First-principles data

| crystal | space group | case | method | remark | result |
|---|---|---|---|---|---|
| MnCo2Sn | Fm-3m | Cr_{Sn} defect, 1 in 8 | r²SCAN | doubtful | N(E) within ~0.4 eV of E_F 0.465 states/eV per atom; degree of spin polarisation around E_F 15.76 %; net magnetic moment of the simulation cell (spin only) 42.2 μB; maximum spin magnetic moment on a single atom 3.620 μB |
| WAl3 | Pmm2 | Vac_{Al}^× defect (site 2 of 3), 32-atom cell | HISS | - | N(E) within ~0.4 eV of E_F 0.237 states/eV per atom |
| Sr2Au4Ga3Al | C222 | Ag_{Au} defect (site 3 of 3), 1 in 12 | GGA-PBEsol | - | N(E) within ~0.4 eV of E_F 0.437 states/eV per atom |
| Zr2Ta3Ir | P6_3/mmc | Vac_{Ta}^× defect, 36-atom cell | HISS | - | N(E) within ~0.4 eV of E_F 0.511 states/eV per atom |
| Nb5WC2N4 | Imm2 | neutral Nb vacancy (site 3 of 3), 24-atom cell | r²SCAN | - | N(E) within ~0.4 eV of E_F 0.351 states/eV per atom |
| ScZn2Ge | P4/mmm | Si_{Ge} defect, 1 in 8 | SOGGA | - | N(E) within ~0.4 eV of E_F 0.305 states/eV per atom |
| NbMoS2Se2 | - | sheet | HSEsol | - | N(E) within ~0.4 eV of E_F 0.352 states/eV per atom |
| Cu3AgSb4 | Cm | - | r2SCAN-L | - | N(E) within ~0.4 eV of E_F 0.428 states/eV per atom |
| Au9CuIn2 | P4/mmm | neutral In vacancy, 24-atom cell | r²SCAN | - | N(E) within ~0.4 eV of E_F 0.294 states/eV per atom |
| ordered Sn0.25Ge0.75 | Cm | P_{Ge} defect (site 4 of 12), 1 in 36 | HSE | - | N(E) within ~0.4 eV of E_F 0.089 states/eV per atom |
| Si5C | P-3m1 | B_{C} defect, 1 in 6 | GGA-PBEsol | - | N(E) within ~0.4 eV of E_F 0.110 states/eV per atom |
| Ba2Pd6AuB | R-3m | Vac_{B}^× defect, 40-atom cell | GGA-PBEsol | - | N(E) within ~0.4 eV of E_F 0.424 states/eV per atom |
| rocksalt scandium monoselenide | - | - | SOGGA11 | - | N(E) within ~0.4 eV of E_F 0.641 states/eV per atom |
| Fe7CoB4 | Amm2 | Mn_{Fe} defect (site 2 of 5), 1 in 21 | BEEF-vdW | - | N(E) within ~0.4 eV of E_F 0.783 states/eV per atom; degree of spin polarisation around E_F -24.64 %; net magnetic moment of the simulation cell (spin only) 44.36 μB; maximum spin magnetic moment on a single atom 2.214 μB |
| ZrCoGa2 | Cmcm | Ga_{Co}^× defect, 32-atom cell | r²SCAN | - | N(E) within ~0.4 eV of E_F 0.368 states/eV per atom |
| Hf3STe5 | P3m1 | Sb_{Te} defect (site 5 of 5), 1 in 20 | HSE06+D3(BJ) | - | N(E) within ~0.4 eV of E_F 0.154 states/eV per atom |